Simulation summary

| formula | system | functional | largest wavenumber from the one-atom partial Hessian (rest of the lattice frozen) [cm^-1] | ν̃_E (intermediate-stiffness axis, all other atoms fixed) [cm^-1] | Einstein wavenumber along the softest principal axis (all other atoms fixed) [cm^-1] |
|---|---|---|---|---|---|
| 4H-silicon carbide | complex formed by Si on the C site and Si on the C site (Si_C–Si_C), 4H polytype, charge 0, Cs symmetry, atom: the defect's Si, with 4 Si as neighbours | r²SCAN | 539 | 519 | 485 |